Calculated properties

r2SCAN+rVV10 run on PrAlO3 in its perovskite form, stress-free, space group R-3c (remark: not checked against measurements) finished: average Pr–ligand bond length = 2.608 angstrom, smallest nearest-neighbor distance around Pr = 2.451 angstrom, CN_eff(Pr) = 10.7, maximum deviation of praseodymium from its ideal crystallographic position = 0.00 angstrom, average Al–ligand bond length = 1.893 angstrom, smallest nearest-neighbor distance around Al = 1.893 angstrom
r2SCAN+rVV10 run on ilmenite-structured PrScO3, stress-free, space group R-3 (remark: not checked against measurements; the ilmenite-type cell's phonons weren't tested) finished: average Pr–ligand bond length = 2.394 angstrom, CN_eff(Pr) = 5.7, average Sc–ligand bond length = 2.130 angstrom, CN_eff(Sc) = 5.9